Simulation summary

| crystal | system | method | remark | isotropic ⁹¹Zr hyperfine coupling a [MHz] |
|---|---|---|---|---|
| baddeleyite (ZrO2) | pair made of a Si substitutional on Zr and a C substitutional on O, charge +3, spin 1/2, on the O site with 3 Zr at a mean 2.09 Å, about C1 symmetry, nucleus: Zr with 6 O at 2.02 to 2.26 Å and 1 C at 2.73 Å, 2.73 Å from the atom with the most spin | PBEsol on HSE06 geometries | the isotropic part is numerically unsure by about 3 MHz; the isotropic part lacks core polarization | 12.6 |